Calculated properties

1. monoclinic hafnium oxide, S–Nb defect pair (SO–NbHf), charge 0, spin 1/2, on the O site with 3 Hf at a mean 2.08 Å, about C1 symmetry, nucleus: S with 1 Nb at 2.31 Å and 2 Hf at 2.38 to 2.53 Å, part of the defect, 2.31 Å from the atom with the most spin: DD-PBE0 on HSE06 geometries net spin on the atom (in its Voronoi cell) 0.027 electrons
2. In-Ga-Zn oxide (amorphous, 1:1:2 metal atomic ratio), O atom (bonded to 2 In, 1 Ga and 1 Zn; 2.94 Å from the defect) at an O vacancy holding two H (charge 0; as two H on metals; the missing O was bonded to 1 In, 1 Ga and 2 Zn; nearest metals In at 2.1 Å, Zn at 2.1 Å, Zn at 2.1 Å, Ga at 2.5 Å and Zn at 3.4 Å): r2SCAN meta-GGA (remark: not checked against measurements; a learned potential made the glass; with the core hole its sign may differ) initial-state O 1s binding-energy shift (relative to its element's mean in the defect-free film) -0.12 eV, initial-state O 1s binding-energy shift (relative to the same atom without the defect) 0.04 eV